First-principles data

[r2SCAN] Ag₂Sc₂S₃Se [C2, monoclinic], +1% equibiaxial strain in (001): longest Se bond length in the first coordination shell = 2.692 Å, relative change in the (001) interplanar spacing = -1.541 %
[r2SCAN] Ca4SnP [P4/mmm]: electrical resistivity at 300 K = 44.3 uOhm cm
[SOGGA] Li3Cu [Pmm2]: ΔHf = 0.08 eV atom⁻¹
[RS-DDH] FeSeS [Pmn2₁, orthorhombic], +1.5% [010]/[001] shear strain: computed Eg^dir = 1.677 eV
[SevenNet-l3i5 (machine-learned potential)] BaAuCuZn [R3m, rhombohedral]: ΔHf = -0.35 eV atom⁻¹
[PBEsol] Cs2AuH5 [I4mm]: static dielectric constant ε0 = 6.4
[r2SCAN] Pt2Au3 [R-3m], +2% biaxial strain in the (0001) plane, other dimensions held: electronic density of states near the Fermi level (within about 0.2 eV) = 0.460 states/eV per atom, total energy per atom referenced to zero strain = 17.13 meV/atom, mean in-plane stress (negative in compression) = 7.679 GPa
[OFR2] SiGe [P6̄m2, hexagonal], +1% biaxial strain parallel to (0001), zero out-of-plane strain: total energy per atom referenced to zero strain = 1.926 meV/atom, mean in-plane stress (negative in compression) = 2.158 GPa
[HISS] ZrTi₂Pd₃Zn₆ [Imm2, orthorhombic]: electronic density of states near the Fermi level (within about 0.4 eV) = 0.362 states/eV per atom
[r²SCAN+D3(BJ)] BaCdSnO₄ [Pmc2₁, orthorhombic] (remark: doubtful: it includes the strain energy of another functional's geometry): Ba₂SnO₄–Cd₂SnO₄ mixing energy (Pbam endmembers as reference) = 31.88 meV/atom
[MS-PBEl] Mg₃Ag₂Zn [Cmmm, orthorhombic]: electronic density of states near the Fermi level (within about 0.2 eV) = 0.271 states/eV per atom
[PBEsol] Li₂TaBiO₆ [R3, rhombohedral], +1.5% equibiaxial strain in (0001): average volume per atom = 11.2 Å^3/atom
[PBEsol] Mg₃ZnO₄ [Pm3̄m, cubic]: average volume per atom = 9.4 Å^3/atom
[LDA] CaTi₂Au₃ [P4/mmm, tetragonal]: magnetic moment = 0.07 μ_B/atom
[BEEF-vdW] Na₂HgBr₃Cl [Amm2, orthorhombic]: average volume per atom = 30.2 Å^3/atom
[r²SCAN+D4] Ba₄Tl₃InP₄ [Cm, monoclinic]: computed Eg^dir = 1.221 eV